Simulation summary

rutile GeO2 (P42/mnm) with Ce/(Ce+Ge) = 4.17% (1.5×10²¹ cm⁻³) (neutral-dopant supercell, cell held at the pristine r2SCAN lattice, point symmetry mmm at the site, spin-orbit coupling omitted) was studied in r²SCAN (remark: not checked against measurements; another form is close in energy, and other methods may prefer it), where its ratio of free-carrier concentration in the host bands to dopant concentration equals 0.00.

Within r²SCAN, heavily doped InSb (F-43m) with 3.12% substitution of Sb by As ([As] = 4.5×10²⁰ cm⁻³) (periodically arranged neutral impurities, cell dimensions from r2SCAN+rVV10 for the undoped crystal, no spin-orbit interaction) (remark: not checked against measurements) is found to have a ratio of free-carrier concentration in the host bands to dopant concentration of 0.00.

heavily doped AlAs (F-43m) with 3.12% substitution of Al by C ([C] = 6.8×10²⁰ cm⁻³) (periodic charge-neutral doping, pristine r2SCAN lattice constants, SOC not included) was studied in TASK on r²SCAN geometries (remark: not checked against measurements; one dopant per cell can't show mixed charge states), where its ratio of free-carrier concentration in the host bands to dopant concentration equals 0.00.

HfS2:Re (space group P-3m1) with Re substituting 11.1% of Hf, [Re_Hf] = 1.7×10²¹ cm⁻³ (layered bulk crystal, periodic neutral dopants, pristine r2SCAN+rVV10 cell, no SOC) was studied in r²SCAN on r²SCAN+rVV10 geometries (remark: not checked against measurements; one dopant per cell can't show mixed charge states), where its ratio of free-carrier concentration in the host bands to dopant concentration equals 0.00.

Within LAK on r²SCAN geometries, S-doped AlN (P63mc, 6.25% of N sites substituted, 3.0×10²¹ cm⁻³) (periodic charge-neutral doping, pristine r2SCAN lattice constants, SOC not included) (remark: not checked against measurements; one dopant per cell can't show mixed charge states) is found to have a ratio of free-carrier concentration in the host bands to dopant concentration of 0.00.

cubic BN (F-43m) with Cd on 1.56% of the B sites (1.3×10²¹ cm⁻³) (periodic array of neutral dopants, at the undoped r2SCAN lattice, no spin-orbit coupling) was studied in HSE06 on r²SCAN geometries (remark: not checked against measurements; one dopant per cell can't show mixed charge states), where its ratio of free-carrier concentration in the host bands to dopant concentration equals 0.00.

α-Ga2O3:In (R-3c) with 1.56% of Ga replaced by In (6.5 × 10^20 cm^-3) (periodic charge-neutral doping, pristine r2SCAN lattice constants, SOC not included) was studied in r²SCAN (remark: not checked against measurements), where its ratio of free-carrier concentration in the host bands to dopant concentration equals 0.00.

Ge_Zn-doped MgZnO2 (Pmc2_1, 3.12% of Zn sites, 6.6×10^20 cm^-3) (ordered alloy, charge-neutral dopants repeated periodically, cell at the pristine-host r2SCAN lattice, dopant site symmetry m (Cs), spin-orbit omitted) was studied in TASK on r²SCAN geometries (remark: not checked against measurements; another form is close in energy, and other methods may prefer it; one dopant per cell can't show mixed charge states), where its ratio of free-carrier concentration in the host bands to dopant concentration equals 0.00.